First-principles data

r²SCAN run on Ga3Al2N2SbP2 in Cm finished: heat of formation = -0.4 eV atom⁻¹
r²SCAN run on C2N2S4Sc3Y5 in #8 finished: heat of formation = -1.9 eV atom⁻¹
r²SCAN run on CsRb3Ir2Cl2Br10 in Pmm2 finished: heat of formation = -1.3 eV atom⁻¹
optB88-vdW run on Hf2S (dihafnium sulfide) in #164 (remark: doubtful: it includes the strain energy of another functional's geometry) finished: heat of formation = -1.1 eV atom⁻¹
MACE-MPA-0 (machine-learned potential) run on AgSbS2 in P4mm finished: heat of formation = -0.1 eV atom⁻¹ [experiment: AgSbS2 (phase not stated): formation enthalpy = -103 kJ/mol (298 K, EMF)]
r²SCAN+SOC run on HfTiNbSn intermetallic in #99 (remark: doubtful: it includes the strain energy of another functional's geometry) finished: heat of formation = -0.3 eV atom⁻¹
SCAN+rVV10 run on BN4Zr5 in #87 (remark: doubtful: it includes the strain energy of another functional's geometry) finished: heat of formation = -1.8 eV atom⁻¹
GGA-PBEsol run on hafnium tungsten titanium oxide (HfWTi2O8) in #65 finished: heat of formation = -2.9 eV atom⁻¹
PBEsol+D3 run on Ca4CuAg3Te4F4 in I-42m (remark: doubtful: it includes the strain energy of another functional's geometry) finished: heat of formation = -2.0 eV atom⁻¹
PET-OMat-S (machine-learned potential) run on beryllium mercury sulfide (BeHgS2) in #31 finished: heat of formation = -0.5 eV atom⁻¹
SOGGA run on BaCaF2 in R-3m (remark: doubtful: it includes the strain energy of another functional's geometry) finished: heat of formation = -2.9 eV atom⁻¹
r²SCAN run on Rh5InAl4 intermetallic in #123 finished: heat of formation = -1.0 eV atom⁻¹
r²SCAN run on Ru2Co11NiZn2 intermetallic in #139 (remark: doubtful: it includes the strain energy of another functional's geometry) finished: heat of formation = 0.1 eV atom⁻¹
MACE-MPA-0 (machine-learned potential) run on MgZn3O4 in C2/m finished: heat of formation = -1.8 eV atom⁻¹
r²SCAN+D3(BJ) run on Y2Rh2Zn intermetallic in #71 finished: heat of formation = -0.8 eV atom⁻¹
GGA-PBEsol run on KNaNbOF5 in P4/nmm finished: heat of formation = -3.0 eV atom⁻¹
SG4 run on Ge3SSnTe3 in #6 finished: heat of formation = -0.2 eV atom⁻¹
PET-OMat-S (machine-learned potential) run on Y2Co2Ga intermetallic in #127 finished: heat of formation = -0.3 eV atom⁻¹
HSE run on Mg2Zn3S5 in Imm2 finished: heat of formation = -1.2 eV atom⁻¹
r²SCAN run on Sc5SiTe4 in #87 finished: heat of formation = -1.3 eV atom⁻¹
GGA-PBEsol run on AlGeLiO6Si in #3 finished: heat of formation = -2.5 eV atom⁻¹
r²SCAN+SOC run on Zn2Ga2Al3 intermetallic in #12 finished: heat of formation = 0.1 eV atom⁻¹
r²SCAN+rVV10 run on NaSnBr3 (sodium tin bromide) in #36, free-standing 2D crystal, 1L nanosheet finished: heat of formation = -1.3 eV atom⁻¹
HSE run on Ge5PbSe6 in #189 finished: heat of formation = -0.1 eV atom⁻¹
r²SCAN+D3(BJ) run on Mo2S7Se3W3 in #8 finished: heat of formation = -0.9 eV atom⁻¹
HSE run on tungsten boride (W3B2) in #127 (remark: doubtful: it includes the strain energy of another functional's geometry) finished: heat of formation = -0.3 eV atom⁻¹
HSE run on Al3Co2IrRh3Ti3 in #44 finished: heat of formation = -1.0 eV atom⁻¹
HSE run on NbPtCu intermetallic in #187 (remark: doubtful: it includes the strain energy of another functional's geometry) finished: heat of formation = -0.4 eV atom⁻¹
HSE run on FeNi4Zn3 in P4/mmm (remark: doubtful: it relaxed to a cell whose proportions differ from the given one's by over 8%) finished: heat of formation = -0.3 eV atom⁻¹
HSE run on CdS5SeZn5 in #3 finished: heat of formation = -0.9 eV atom⁻¹
DFT-LDA run on Ca2GaAl2 intermetallic in #12 (remark: doubtful: it includes the strain energy of another functional's geometry) finished: heat of formation = -0.4 eV atom⁻¹
SOGGA run on ScPt5Zn4 intermetallic in #123 (remark: doubtful: it includes the strain energy of another functional's geometry) finished: heat of formation = -0.7 eV atom⁻¹